Computed values

Calculations on rhombohedral TiGaO3 (titanium gallium oxide) (R3c, #161) with DFT-PBEsol yield a D(E) averaged from about 0.4 eV below to about 0.4 eV above EF of 0.533 states/eV per atom, a degree of spin polarisation around EF of 91.02 %, a highest spin moment of any atom of 0.657 Bohr magnetons and a Ga2O3–Ti2O3 mixing energy (R-3c endmembers as reference) of 129.6 meV per atom.
With DFT (LDA), we obtain for the (100) surface of CrRh (Cmmm) (11.4 Å film) a work function of 5.06 eV.
Calculations on tetragonal intermetallic ZrTa5Nb4 (101) (P4/mmm, #123) (9.7-Å-thick slab) with hybrid DFT (HSE06) yield a work function of 3.66 eV.
Calculations on a Nb_Ti⁰ center (site 1 of 2) in monoclinic Nb2Ti3C5 (niobium titanium carbide) (C2/m, #12) (30-atom supercell) with DFT (r2SCAN) yield an avg. 1NN radial relaxation around the defect (+ outward, − inward) of 0.022 Å and a maximum host-atom displacement of 0.029 Å.
Calculations on La2Ni4AuSb3 (P-4m2) with PBEsol+DMFT yield a maximum PM-phase persistent d-shell moment of 0.064 Bohr magnetons and an instantaneous d-shell moment (maximum over sites) of 0.967 Bohr magnetons.
With DFT (r2SCAN), we obtain for the (11-20) surface of rhombohedral CuBiS2 (copper bismuth sulfide) (R-3m, #166) (6.3-Å-thick slab) a valence band maximum below the vacuum level of 5.05 eV.
With r2SCAN+SOC, we obtain for the (110) surface of V2NbTa2C5 (I4/mmm) (4.3 Å film) a surface energy σ of 1.63 J/m².
Calculations on a P_S center in tetragonal Al2SSe2 (I4_1md, #109) (substitution level 1/6) with DFT (r2SCAN) yield a substitution energy of 2.55 eV.